* CaNiSi3 (space group I4mm): r2SCAN density of states within about 0.2 eV of the Fermi level 0.276 states/eV per atom, Drude plasma energy (mean over directions) 4.875 eV, Drude plasma energy (in the basal plane) 5.292 eV, Drude plasma energy (along c) 3.909 eV, resistivity times mean free path, ρλ (mean over directions) 15.73 10⁻¹⁶ Ω m², resistivity times mean free path, ρλ (in the basal plane) 14.09 10⁻¹⁶ Ω m²
* V3Cr (space group P4/mmm), on the lattice of Ta3Cr: optPBE-vdW (remark: doubtful) density of states within about 0.2 eV of the Fermi level 1.846 states/eV per atom, mean Fermi velocity 2.576 10⁵ m/s, spin polarisation near the Fermi level 3.32 %, largest spin moment on one atom 1.511 μB
* MoP2 (space group Cmc21), +1% biaxial strain in the (100) plane: LDA density of states within about 0.2 eV of the Fermi level 0.163 states/eV per atom, energy relative to the unstrained cell 3.653 meV/atom, mean in-plane stress, positive in tension 4.154 GPa
* La3Sn2Ga (space group P-3m1): r2SCAN density of states within about 0.2 eV of the Fermi level 0.750 states/eV per atom
* Cu2HgSnSe3Te (space group Cm), -1.5% biaxial strain in the (010) plane, other dimensions held: MS-PBEl density of states within about 0.2 eV of the Fermi level 0.069 states/eV per atom
* Ni2AuCa2 (space group Immm, orthorhombic), with the lattice vectors of Ca2RhNi2: HSE06 density of states within about 0.2 eV of the Fermi level 0.365 states/eV per atom
* Pt2Se3Te (space group P3m1): rVV10 density of states within about 0.2 eV of the Fermi level 0.322 states/eV per atom
* CsCl-type cobalt monosilicide, [001] axis strained by +1%, remaining dimensions unchanged: MS0 density of states within about 0.2 eV of the Fermi level 0.129 states/eV per atom, spin polarisation near the Fermi level 41.64 %, largest spin moment on one atom 0.965 μB, energy relative to the unstrained cell 1.177 meV/atom, uniaxial stress, positive in tension 3.316 GPa
* Al2Ga2AsSb3 (space group P3m1, trigonal), (11-20)-plane biaxial strain: +2%: r2SCAN density of states within about 0.2 eV of the Fermi level 0.022 states/eV per atom, energy relative to the unstrained cell 8.342 meV/atom, mean in-plane stress, positive in tension 2.366 GPa
* L12 Ni3Ti: HSE06 density of states within about 0.2 eV of the Fermi level 0.256 states/eV per atom, mean Fermi velocity 2.924 10⁵ m/s, shear modulus (Hill average) 105.2 GPa, Young's modulus (Hill average) 270.8 GPa, elastic constant C11 316.0 GPa, elastic constant C12 160.4 GPa
* Zr4CdSiC2 (space group P-6m2): LDA density of states within about 0.2 eV of the Fermi level 0.535 states/eV per atom
* Pt4Ru (space group R-3m, rhombohedral): PBEsol density of states within about 0.2 eV of the Fermi level 1.377 states/eV per atom, shear modulus (Hill average) 98.05 GPa, Young's modulus (Hill average) 265.1 GPa, elastic constant C11 457.4 GPa, elastic constant C12 235.6 GPa, elastic constant C13 209.2 GPa